DFT results

divanadium nitride (P-31m), molybdenum diffusing interstitially / DFT-r2SCAN / molybdenum Bader net charge in the minimum-energy state: -0.89 e / local magnetic moment on Mo in the most stable configuration: 0 μ_B / defect relaxation volume in the ground state: 19.2 Å^3 / d<sub>min</sub>(Mo-V) in the lowest-energy configuration: 2.10 Å